DFT-HSE06 run on CeInS5Sr2 in Cmc21 finished: calculated E_g = 2.50 eV
DFT-r2SCAN run on Ta4AuC2P in P-6m2 finished: electric field gradient V_zz at Au = -39.9 ×10²¹ V/m², asymmetry parameter η of the Au EFG tensor = 0.00, modulus of the gold nuclear quadrupole coupling e²Qq/h = 528 MHz, highest Au NQR frequency = 264 MHz, electric field gradient V_zz at C = 0.17 ×10²¹ V/m²
r²SCAN + spin-orbit coupling run on MnPt5Se in P4/mmm finished: MAE density = -0.58 MJ/m³, magneto-crystalline anisotropy energy E_MCA = -0.41 meV per magnetic atom
r²SCAN + spin-orbit coupling run on CoFe14Ga in Cmmm finished: MAE density = 0.43 MJ/m³, magneto-crystalline anisotropy energy E_MCA = 0.034 meV per magnetic atom, anisotropy field = 0.45 T, magnetic hardness parameter √(K/(μ₀M_s²)) = 0.31, upper bound on (BH)_max = 697 kJ/m³
r²SCAN+rVV10 run on Cu2GaInSe2Te2 in C2 finished: root-mean-square displacement of Cu along one axis at 298 K = 0.133 Å, root-mean-square displacement of In along one axis at 298 K = 0.114 Å, root-mean-square displacement of Ga along one axis at 298 K = 0.108 Å, root-mean-square displacement of Te along one axis at 298 K = 0.104 Å, root-mean-square displacement of Se along one axis at 298 K = 0.105 Å
r²SCAN + spin-orbit coupling run on CoMnP6 in C2/m finished: orbital moment μ_L of Mn with magnetisation parallel to [3 0 −4] = 0.023 μ_B, orbital moment μ_L of Co with magnetisation parallel to [3 0 −4] = 0.002 μ_B, Mn orbital moment for magnetization along the b axis = 0.019 μ_B
r²SCAN+rVV10 run on 1L-BiOI/1L-HfNI (remark: unreliable, as it has next to no gap) finished: interface dipole = 0.034 eV
r²SCAN with HSE06 band edges run on PrInO3 in Pnma, Pr on In's site, in the growth that favours it most finished: formation energy E_f of the defect with charge 0 for a Fermi level at the top of the valence band = 1.22 eV
r²SCAN+rVV10 run on AuCs6H4 in Cmcm finished: electric field gradient V_zz at Au = 10.5 ×10²¹ V/m², asymmetry parameter η of the Au EFG tensor = 0.88, modulus of the gold nuclear quadrupole coupling e²Qq/h = 138 MHz, highest Au NQR frequency = 77.5 MHz
DFT-r2SCAN run on TiIrGa5 in P4/mmm finished: electric field gradient V_zz at Ir = 6.43 ×10²¹ V/m², asymmetry parameter η of the Ir EFG tensor = 0.00, modulus of the iridium nuclear quadrupole coupling e²Qq/h = 127 MHz, highest Ir NQR frequency = 63.5 MHz
r²SCAN+rVV10 run on CdPSbSn in I212121 finished: rms displacement of Cd along the a axis at 298 K = 0.139 Å, RMS atomic displacement (Cd, b axis, 298 K) = 0.133 Å, u_rms,∥c(Cd, 298 K) = 0.139 Å, rms displacement of Sn along the a axis at 298 K = 0.114 Å, RMS atomic displacement (Sn, b axis, 298 K) = 0.110 Å, u_rms,∥c(Sn, 298 K) = 0.106 Å
HSE06 + spin-orbit coupling run on Ca5O15Ta4 in P-3c1, conduction electrons finished: maximum PF/τ at room temperature = 11 ×10¹⁰ W/(m K² s), maximum PF/τ at 600 K = 24 ×10¹⁰ W/(m K² s), maximum PF/τ at 900 K = 32 ×10¹⁰ W/(m K² s)
HSE06 + spin-orbit coupling run on O12TeTl6 in R-3 (remark: The holes are so heavy that they may hop rather than move in bands, which the calculation assumes) finished: intrinsic Seebeck coefficient along the a axis at 600 K = -604 uV/K, intrinsic Seebeck coefficient along the a axis at 900 K = -391 uV/K, thermopower S (undoped, c direction, 600 K) = -598 uV/K, thermopower S (undoped, c direction, 900 K) = -387 uV/K
DFT-r2SCAN run on Au2ZnZr in Pmmn finished: modulus of the gold nuclear quadrupole coupling e²Qq/h = 30.8 MHz, highest Au NQR frequency = 15.6 MHz
r²SCAN+rVV10 run on La3AgO in Cmcm finished: magnetic moment per atom = 0.00 μ_B/atom
r²SCAN + spin-orbit coupling run on Ge2MnSc2 in P4/mbm finished: μ_orb of Mn (spins ∥ c) = 0.019 μ_B, m_orb(Mn) for M ∥ a = 0.010 μ_B
r²SCAN with HSE06 band edges run on orthorhombic zinc tantalate, tungsten incorporated on the tantalum sublattice, growth environment most conducive to this defect, lattice site 4c (0, 0.44, 0.25) finished: ΔH_f (E_F = E_VBM + E_g/2) = -0.95 eV
DFT-r2SCAN run on FeIrNbRu in Pmmm finished: electric field gradient V_zz at Ir = 15.8 ×10²¹ V/m², asymmetry parameter η of the Ir EFG tensor = 0.33
r²SCAN+rVV10 run on Ru-terminated RuSi(111) covered by Bi(0001) finished: adhesion energy W_ad (capped at twice the metal's surface energy) = 0.70 J m⁻²
DFT-r2SCAN run on GeLaZn in I41md finished: closest Zn–Ge contact distance = 2.47 Å, closest La–Ge contact distance = 3.29 Å
DFT-r2SCAN run on HoInPt2 in P63/mmc finished: electric field gradient V_zz at Pt = -15.7 ×10²¹ V/m², asymmetry parameter η of the Pt EFG tensor = 0.00
DFT-HSE06 run on beta-triboron silicide, silicon vacancy, 8h site at (0, 0.15, 0.0) (remark: further charges may be stable) finished: (-/0) acceptor level above the valence band = 1.53 eV, (-/0) acceptor level below the conduction band = 0.65 eV
HSE06 with a spin-orbit shift run on 1L-BiITe/1L-In2Se3-tet finished: calculated bandgap of In2Se3-tet = 1.504 eV, calculated bandgap of BiITe = 0.974 eV
DFT-r2SCAN run on Au4SiSr in Cmcm finished: electric field gradient V_zz at Si = 0.41 ×10²¹ V/m², asymmetry parameter η of the Si EFG tensor = 0.67
DFT-r2SCAN run on a-Al0.7Mg0.3O1.35 deposited on GaAs (remark: a learned potential made the glass; this method failed its lab check) finished: volumetric mass density of the gate dielectric = 2.900 g/cm^3, high-frequency dielectric constant of the insulator = 2.679
DFT-r2SCAN run on PtSc2Si2 in Immm finished: asymmetry parameter η of the Si EFG tensor = 0.22
DFT-r2SCAN run on BeMgS2 in Cm finished: rms displacement of S along the a axis at 298 K = 0.089 Å, RMS atomic displacement (S, b axis, 298 K) = 0.089 Å, u_rms,∥c(S, 298 K) = 0.085 Å
r²SCAN with HSE06 band edges run on tetragonal scheelite bismuth vanadium tetraoxide in I41/a, oxygen interstitial, under the most favorable growth conditions for the defect (remark: further charges may be stable) finished: ΔH_f (E_F = E_VBM + E_g/2) = 2.51 eV
r²SCAN+rVV10 run on AsCdPSn in Cc finished: rms displacement of As along the a axis at 298 K = 0.104 Å, RMS atomic displacement (As, b axis, 298 K) = 0.103 Å, u_rms,∥c(As, 298 K) = 0.111 Å, rms displacement of P along the a axis at 298 K = 0.103 Å, RMS atomic displacement (P, b axis, 298 K) = 0.104 Å, u_rms,∥c(P, 298 K) = 0.099 Å
r²SCAN+rVV10 run on AgCl6IrK2 in R-3 finished: electric field gradient V_zz at Ir = -1.52 ×10²¹ V/m², asymmetry parameter η of the Ir EFG tensor = 0.00, modulus of the iridium nuclear quadrupole coupling e²Qq/h = 30.1 MHz, highest Ir NQR frequency = 15.0 MHz
r²SCAN + spin-orbit coupling run on Nb2PdS5 in C2/m (remark: The undoped crystal's own electrons and holes change the coefficient by 10 μV/K or more up to 10²¹ per cm³ at 300 K, up to 10²¹ at 600 K and up to 10²¹ at 900 K, and the second set's often at heavier doping and lower temperature too. Those values, of which some even have their sign reversed, hang on the overlap, and on giving electrons and holes the same relaxation time. r2SCAN can close a real gap) finished: Seebeck coeff. (intrinsic, 2nd most conductive direction, 900 K) = 2 uV/K
r²SCAN+rVV10 run on (C4N4S4Cl2)(PF6) in C2/c finished: formation energy = -0.81 eV/atom